Mn2ScTaO6 (space group P21/c, monoclinic)
functional: r2SCAN+U
valence-band separation Ev1 − Ev2 within the VBM spin channel: 0.03 eV

C20H16Cl2N4O8Pt (space group P-1)
functional: r2SCAN+rVV10
electron effective mass m*: 9.30 m0

C2H6N8O3Pb (space group P21/c, monoclinic)
functional: r2SCAN+rVV10
electron effective mass m*: 4.30 m0

RbCuI2Br6 (space group P-1, triclinic)
functional: r2SCAN+rVV10
electron DOS mass mde: 3.0 m0
effective DOS Nc (T = 300 K): 1.3e+20 cm^-3
CB1–CB2 separation: 1.92 eV
effective mass of a hole (m*h): 4.9 m0
hole density-of-states effective mass: 7.4 m0
effective density of states at the valence band edge at 300 K: 5e+20 cm^-3

VP (space group Pnma, orthorhombic)
functional: DFT-r2SCAN
worst-axis ρ0λ: 42.6 ×10⁻¹⁶ Ω m²

MgRuCuSn (space group F-43m)
functional: DFT-r2SCAN
remark: metallic, and in good metals electrons carry most of the heat
κel at 300 K from the Wiedemann–Franz relation: 46 W m⁻¹ K⁻¹
K/G: 3.71
longitudinal elastic wave velocity (vl): 4.72 km s⁻¹
S-wave velocity VS: 2.10 km s⁻¹
average acoustic velocity: 2.37 km s⁻¹
T_Debye: 283 K
minimum lattice thermal conductivity κ_min: 0.80 W m⁻¹ K⁻¹

Y7Ir3 (space group P63mc, hexagonal), 193Ir Mössbauer spectrum
functional: DFT-r2SCAN
chemical isomer shift of Ir relative to iridium metal: 2.75 mm/s

ScCrAl5 (space group P4/mmm)
functional: DFT-r2SCAN
interband imaginary permittivity ε″ at 0.5 eV: 11
interband imaginary permittivity ε″ at 0.75 eV: 20
interband imaginary permittivity ε″ at 1 eV: 30
interband imaginary permittivity ε″ at 1.25 eV: 42
interband imaginary permittivity ε″ at 1.5 eV: 52
interband imaginary permittivity ε″ at 2 eV: 25

Sr2IrCu3Ga4 (space group P-4m2, tetragonal)
functional: DFT-r2SCAN
mean Bader charge on strontium atoms: 1.38 e
mean Bader charge on iridium atoms: -1.18 e
mean Bader charge on copper atoms: -0.45 e
mean Bader charge on gallium atoms: -0.06 e

LaPdAl2 (space group Cmcm, orthorhombic)
functional: DFT-r2SCAN
elastic shear modulus: 29.9 GPa
elastic modulus: 80.5 GPa
Poisson ratio: 0.34
mass density: 5.67 g/cm³
bulk modulus: 85.8 GPa
Ranganathan–Ostoja-Starzewski anisotropy index: 0.75

Hf3Ni7Si4 (space group C2/m, monoclinic)
functional: DFT-r2SCAN
ħω_p: 2.37 eV
rms Fermi velocity ⟨v_F²⟩^(1/2): 2.13 ×10⁵ m/s
interconnect figure of merit ρλ: 20.5 ×10⁻¹⁶ Ω m²
ħω_p,min: 2.14 eV
highest plasma frequency ωp in any direction: 2.66 eV
product of bulk resistivity and mean free path (ρ0λ) along the optimal axis: 16.8 ×10⁻¹⁶ Ω m²

CaLa4S5 (space group I4/m, tetragonal)
functional: r2SCAN+rVV10
modulus of the lanthanum nuclear quadrupole coupling e²Qq/h: 7.41 MHz
highest La NQR frequency: 1.58 MHz